ruthenium germanide Ru3Ge (Fm-3m) by GAM (remark: without LO-TO splitting) → top zone-centre optical mode 228 cm^-1
NaInSnF6 (P312) by DFT-PBEsol (remark: without LO-TO splitting) → top zone-centre optical mode 520 cm^-1
cesium silver zirconium selenide Cs2Ag2ZrSe4 (C222) by SevenNet-0+D3(BJ) (machine-learned potential) (remark: without LO-TO splitting) → top zone-centre optical mode 234 cm^-1
magnesium chromium nitride Mg3CrN4 (C2/m) by MACE-MPA-0 (machine-learned potential) (remark: without LO-TO splitting) → top zone-centre optical mode 772 cm^-1
barium yttrium aluminum oxide BaYAlO4 (I4mm) by DFT-PBEsol (remark: without LO-TO splitting) → top zone-centre optical mode 732 cm^-1
ordered Mg0.5Zn0.5Se (P4/mmm) by BEEF-vdW (remark: without LO-TO splitting) → top zone-centre optical mode 206 cm^-1
TiIrGe (P-6m2) by MACE-MPA-0 (machine-learned potential) (remark: without LO-TO splitting) → top zone-centre optical mode 258 cm^-1
Sr-Ir-Ni compound SrIrNi (Imma) by PET-OMat-S (machine-learned potential) (remark: without LO-TO splitting) → top zone-centre optical mode 186 cm^-1
C10H8ClN3 (P-1) by rVV10 (remark: without LO-TO splitting) → top zone-centre optical mode 3164 cm^-1
Mo-Mn-Ir compound MoMnIr2 (P4/mmm) by DFT-PBEsol (remark: without LO-TO splitting) → top zone-centre optical mode 204 cm^-1
Ba-Cd-Al compound BaCd2Al (Cmcm) by MACE-MPA-0 (machine-learned potential) (remark: without LO-TO splitting) → top zone-centre optical mode 205 cm^-1
C11H6ClO3P (P-1), at 3 GPa by r²SCAN+D3(BJ) (remark: without LO-TO splitting) → top zone-centre optical mode 3299 cm^-1
scandium nickel sulfide Sc2Ni2S7 (Fd-3m) by PET-OMAD-S (machine-learned potential) (remark: without LO-TO splitting) → top zone-centre optical mode 376 cm^-1
HfTiN2O (I4mm) by DFT-PBEsol (remark: without LO-TO splitting) → top zone-centre optical mode 808 cm^-1
Ru-Ni-Al compound Ru3Ni2Al5 (P2/m) by PET-OMat-S (machine-learned potential) (remark: without LO-TO splitting) → top zone-centre optical mode 419 cm^-1
ScAgLiAl (F-43m) by BEEF-vdW (remark: without LO-TO splitting) → top zone-centre optical mode 388 cm^-1